Calculated properties

| Compound | Symmetry | Case | Method | Remark | Result |
|---|---|---|---|---|---|
| low-density non-crystalline InGaZnO4 (mass density 5.24 g/cm³) | - | Ga atom (with a share of the trapped electrons; neighbours O at 1.86, 1.89 and 1.97 Å; nearest metal Zn at 2.49 Å; 1.37 Å from the defect) at an O vacancy (charge 0; the missing O was bonded to 1 In, 1 Ga and 1 Zn; nearest metals Ga at 1.4 Å, Zn at 1.8 Å, In at 2.2 Å, Zn at 3.0 Å and In at 3.5 Å) | LAK ΔSCF on r2SCAN geometries | not checked against measurements; a learned potential made the glass | Ga 2p core-level binding energy shift relative to the Ga average in the defect-free film -0.61 eV |
| α-quartz silica | - | silicon-site arsenic complexed with silicon-site phosphorus, charge -1, spin 1/2, about C1 symmetry, nucleus: O with 2 Si at 1.61 to 1.64 Å, 3.19 Å from the atom with the most spin | HSE | this charge is never the stable one | isotropic ¹⁷O hyperfine constant A_iso -9.56 MHz; A_dip(¹⁷O) (A∥ = A_iso + 2A_dip) -3.53 MHz; ¹⁷O quadrupole coupling constant -5.42 MHz; asymmetry of the EFG tensor 0.35; Voronoi spin population of the atom 0.038 electrons; s-projected spin magnetization within the atom's PAW sphere 0.001 electrons |
| reaction Hf(N(CH3)2)(NH2)* → Hf(N(CH3)2)(NH)* + H* on Hf/N-terminated HfN(100) | - | - | rev-vdW-DF2 | this method missed its lab check; the program warned about an electronic state; the barrier may be too low, as DFT didn't follow the whole path | activation energy from the adsorbed reactant 0.83 eV |
| near-interface Ti_Zn plus H in an a-Al2O3/a-InGaZn4O7 stack | - | 2.3 Å into the amorphous InGaZn4O7 from interface 1 | HSE | one site in one model; one charge is only metastable; the glass itself may hold the carrier; includes a wider rearrangement of the stack; this method missed its lab check | ε(+3/+2) − E_VBM, a-InGaZn4O7 2.66 eV |
| clean RuAl(110) surface after uptake of 23.9 H atoms/nm² | - | reaction 1/2 H2(g) → H(surface), 1.00 nm² cell | rev-vdW-DF2//r2SCAN+rVV10 | r2SCAN+rVV10 missed its lab check; r2SCAN+rVV10's magnetism here may be an artefact | cumulative average reaction energy up to this coverage, starting from zero -0.41 eV; mean energy change of the reaction on going from 16.0 nm⁻² to this coverage -0.18 eV |
| diamond cubic Si | Fd-3m | Sn on Si's site next to Zn on Si's site, charge -2 | r²SCAN | such values missed their lab check; one k-point can split like atoms by about 0.3 eV; the frozen core may make Si's shifts 10 to 20% too large | initial-state Si 2p core-level binding-energy shift relative to the perfect crystal, averaged over 3 atoms 2.9 Å from the defect center -1.25 eV; initial-state Si 2p core-level binding-energy shift relative to the perfect crystal, averaged over 3 atoms 3.2 Å from the defect center -0.76 eV; initial-state Si 2p core-level binding-energy shift relative to the perfect crystal, averaged over 5 atoms 4.0 Å from the defect center -0.61 eV; initial-state Si 2p core-level binding-energy shift relative to the perfect crystal, averaged over 3 atoms 4.7 Å from the defect center -0.65 eV |
| gaseous SnCl4(PMe3) | - | name: tetrachloro(trimethylphosphine)tin | ωB97M-V without VV10//ωB97X-D3(BJ) | not checked against measurements | isotropic static electronic polarizability 23.6 Å^3 |
| reaction dmbd* → CH3C(CH)C(CH2)CH3* + H* on Ru(10-15) | - | dmbd: 2,3-dimethylbutadiene | harmonic transition-state theory on optB88-vdW//rev-vdW-DF2 | the same calculation in rev-vdW-DF2 missed its lab check on barriers | log10 kf(200 °C) in s⁻¹ 5.0; log10 kf(300 °C) in s⁻¹ 6.4; log10 kf(400 °C) in s⁻¹ 7.5; log10 of the reverse rate constant in s⁻¹ at 300 °C, per site at unit coverages 7.7; log10 of the reaction probability per incident gas molecule at 300 °C 0.0 |
| non-crystalline In2O3 | - | O atom (bonded to 3 In; 3.45 Å from the defect) at an O vacancy (charge +2; the missing O was bonded to 4 In; nearest metals In at 2.5 Å, In at 2.6 Å, In at 2.6 Å, In at 2.8 Å and In at 3.3 Å) | r²SCAN | not checked against measurements; a learned potential made the glass; without the cell's charged background, about 0.2 eV higher per unit of positive charge; with the core hole its sign may differ | initial-state O 1s core-level binding energy shift relative to the O average in the defect-free film -0.01 eV; change in the atom's initial-state O 1s binding energy on introducing the defect 0.04 eV |
| antipolar Pbca phase of Hf0.5Zr0.5O2 with La substituted on 6.25% of the cation sites and 1.56% of the O sites vacant for charge compensation | - | clamped to the polar phase's (111) plane at -3% biaxial strain, in its own lowest orientation, one quasi-random Hf15Zr15La2O63 cell | r²SCAN | not checked against measurements | energy difference from the polar Pca2_1 film, E − E_film(Pca2_1) 2.0 meV per formula unit |
| OH-covered monoclinic HfO2(-111) (2.3 terminal OH nm⁻², 2.3 bridging OH nm⁻²) | - | band of the Mo-Cl stretch of Cl bonded to Mo (mixed with the skeletal bend at Hf bonded to seven O; 2 modes per cell) at the reacting site after the step O-H* + MoO2Cl2 → O-MoO2Cl* + HCl, 1.3 nm² cell | r2SCAN+rVV10 | the product may have lower forms | mean length of the bonds involved in the stretch 2.270 Å; Cartesian spring constant between the bonded atoms along the internuclear axis 13.7 eV/Å² |
| ionizing collision of an electron with a free GeH2FCl molecule producing GeHFCl + H⁺ + 2e | - | - | CCSD(T)//ωB97X-D3(BJ) | not checked against measurements | 0 K thermochemical threshold energy 17.15 eV |
| gaseous LaCl2(NEtMe) | - | - | PBE0-D3(BJ) | - | magnitude of the dipole moment 4.11 D; HOMO level -6.67 eV; computed HOMO–LUMO gap 4.73 eV; ZPVE 290.8 kJ/mol; standard absolute molar entropy, 298 K 453 J/(mol K); harmonic IR peak position of the most intense band 2966 cm⁻¹ |
| alpha-alumina | - | aluminum-site lanthanum complexed with interstitial hydrogen, charge +1, C1 symmetry, local vibrational mode: the 2nd highest of 2, a bend or wag of H across its bond to O | PBEsol at r2SCAN's lattice | - | harmonic frequency ω 1217 cm⁻¹ |
| adsorbate-free Ir (111) facet | - | Si atom (in Cl2Si; bonded to 2 Cl, and to 3 Ir of the surface) of reacted SiH2Cl2 (split into Cl2Si (on Ir) and 2 × H (on Ir)), coverage 0.98 per nm² | RPBE ΔSCF on r2SCAN+rVV10 geometries | its lab check passed, but had no case like this; other products may be lower | silicon 2p3/2 electron binding energy below the Fermi level after calibration against a single experimental peak 100.64 eV |
| the reaction SiH2Cl2* → SiH2Cl* + Cl* on Si-terminated NiSi2(111) | - | - | harmonic transition-state theory on RPBE//rev-vdW-DF2 | - | log10 of the reverse rate constant in s⁻¹ at 300 °C, per site at unit coverages -1.4; log10 of the reaction probability per incident gas molecule at 300 °C -12.8 |